Calculated properties

* RbK2As in Fm-3m, temperature: 600, doping: 21: scattering in proportion to the density of states in r²SCAN S (p-type, 10²¹ cm⁻³, 600 K, 1/τ ∝ DOS) 232 uV/K